sodium bismuth copper oxide (NaBiCu2O4) (P4/nmm) was studied in r2SCAN meta-GGA, where its valence-band separation E_v1 − E_v2 within the VBM spin channel equals 0.00 eV.
Ca2Pd6ZnB (R-3m) was studied in r2SCAN meta-GGA, where its formation energy from the elements equals -0.59 eV per atom.
Within r2SCAN meta-GGA, Ce2PuS6 (Immm) is found to have a m_e* of 16.00 m_0.
palladium vanadium telluride (Pd3VTe4) (R3m) was studied in r²SCAN+rVV10, where its real dielectric function ε_1(633 nm) equals 3.4 and its imaginary permittivity ε″ at 633 nm equals 13.
Within r²SCAN+U, Mn2AmCmO6 (Pmn21) is found to have a density of states at the Fermi level of 0.032 per eV per atom.
Within r2SCAN meta-GGA, Rb2GaB5O10·4H2O (C2221) is found to have a formation energy from the elements of -1.93 eV per atom.
Within r²SCAN+rVV10, C14H12CuN8S2 (C2/c) is found to have a shear modulus G of 6.2 GPa, a Young modulus of 16.4 GPa, a Poisson's ratio (μ) of 0.33, a density of 1.77 g cm⁻³, a bulk modulus of 15.4 GPa and a universal anisotropy index (5G_V/G_R + K_V/K_R − 6) of 1.1.
Within r²SCAN+rVV10, rubidium silver lutetium chloride (Rb2AgLuCl6) (Fm-3m) is found to have a n(Rb 4p) per atom summed over filled states of 6.0, a barycentre of the filled part of the Rb 4p band referenced to the valence band edge E_v of -9.87 eV, a n(Ag 4d) per atom summed over filled states of 9.9, a barycentre of the filled part of the Ag 4d band referenced to the valence band edge E_v of -1.57 eV, a n(Lu 5d) per atom summed over filled states of 1.8 and a n(Lu 4f) per atom summed over filled states of 14.
Within r2SCAN meta-GGA, La5Ru2Sn intermetallic (I4/mcm) is found to have a density of states at the Fermi energy including spin-orbit interaction of 1.06 per eV per atom.
Within HSE06 hybrid DFT, TbNiNpO6 (P-31c) (remark: 4f moments left out) is found to have a highest Ni on-site moment magnitude within atom-centered spheres of 1.69 μB.
Within r2SCAN meta-GGA, scandium platinum gold germanide (Sc2PtAuGe2) (P3m1) is found to have a shear modulus G of 50.9 GPa, a Young modulus of 134 GPa, a Poisson's ratio (μ) of 0.32, a density of 9.60 g cm⁻³, a bulk modulus of 121 GPa and a universal anisotropy index (5G_V/G_R + K_V/K_R − 6) of 0.60.
Within r2SCAN meta-GGA, Mg6Au5Sn intermetallic (Immm) is found to have a real dielectric function ε_1(633 nm) of -30 and an imaginary permittivity ε″ at 633 nm of 12.